Computed values

orthorhombic Bi3Co2Pb (No. 58); GGA-PBE; formation energy 0.26 eV/atom
hexagonal LiBr (lithium bromide) (No. 194), -2% biaxial strain in the (10-10) plane; PW91; calculated smallest direct gap 5.004 eV; vs measured: unstrained LiBr (NaCl structure, Fm-3m): band gap 7.95 eV
orthorhombic germanium selenide; rVV10; shear modulus (Hill average) 15.03 GPa; Young's modulus (Hill average) 38.40 GPa; Poisson's ratio (Hill average) 0.278
IrCuAl (F-43m); GGA-PBEsol; volume 14.9 Å³/atom
hexagonal Al3C4Ta2 (No. 194); r²SCAN+SOC; density of states within about 0.4 eV of the Fermi level 0.126 states/eV per atom
RuCo2 (P-3m1), on the lattice of RuIr2; GGA-PBE; net magnetic moment 1.35 μB/atom
tetragonal HO2Ta (No. 131), at 4.5 GPa; GGA-PBE; lattice constant a 3.827 Å; lattice constant c 7.719 Å; density 6.285 g/cm³; mean distance to the nearest neighbour 1.918 Å; mean distance from the H site to its 2 nearest neighbours 1.914 Å
monoclinic Ag3Cu3Sn2 (No. 6), -3% biaxial strain in the (001) plane; GGA-PBEsol; volume 15.9 Å³/atom
orthorhombic ordered Ta0.5Nb1.5CN (No. 25), +1% biaxial strain in the (001) plane; BLYP; volume 11.9 Å³/atom
trigonal Ge3SiSn2 (No. 156); GFN1-xTB (tight binding); bulk modulus 64 GPa
tetragonal CuO2Zn (No. 123); GGA-PBE; density of states at the Fermi level 0.366 states/eV per atom; mean Fermi velocity 4.669 10⁵ m/s
rhombohedral AsIn2N (No. 160); GGA-PBE; density of states within about 0.2 eV of the Fermi level 0.195 states/eV per atom